## sodium lithium aluminum hydride (Na2LiAlH6) (Fm-3m), +1% [110] uniaxial strain
DFT (PBEsol) results
min. optical phonon freq. at Γ (imag. as negative): -301.2 1/cm
ε∞ (isotropic average): 3.763
polarization-averaged long-wavelength refractive index: 1.940

## intermetallic TaTiMo2 (P2/m)
PET-MAD-S 1.6 (machine-learned potential) results
min. optical phonon freq. at Γ (imag. as negative): 125.2 1/cm

## indium gallium sulfide (InGaS2) (P-6m2), biaxially strained by +4.5% in the (0001) plane
DFT-LDA results
min. optical phonon freq. at Γ (imag. as negative): 25.05 1/cm

## gallium aluminum nitride (Ga5Al3N8) (P3m1)
DFT (PBE) results
min. optical phonon freq. at Γ (imag. as negative): 65.37 1/cm
ε∞ (isotropic average): 5.382
polarization-averaged long-wavelength refractive index: 2.320
optical birefringence (extraordinary minus ordinary): 0.035

## HgZn3S2Te2 (P3m1)
Stillinger-Weber (force field) results
min. optical phonon freq. at Γ (imag. as negative): 23.23 1/cm

## CuNi4FeS8 (F-43m)
MACE-MPA-0 (machine-learned potential) results
min. optical phonon freq. at Γ (imag. as negative): 113.6 1/cm

## Ga4PAs3 (Amm2), +3% biaxial strain in the (001) plane, other dimensions held
r2SCAN meta-GGA results
min. optical phonon freq. at Γ (imag. as negative): 69.43 1/cm

## β-Si3N4
GFN1-xTB (tight binding) results
min. optical phonon freq. at Γ (imag. as negative): 146.0 1/cm